First-principles data

| compound | system | theory | remark | defect transition level (+1/0) above EV of Si0.25Ge0.75 [eV] |
|---|---|---|---|---|
| regular Si–Si bond with an extra H near the interface of SiO2 on Si0.25Ge0.75(001) at its own relaxed lattice constant | in the Si0.25Ge0.75, 0.7 Å away from interface 2 | r2SCAN | one site in one model; a metastable level in HSE06; the same calculation in HSE06 missed its lab check | 0.23 |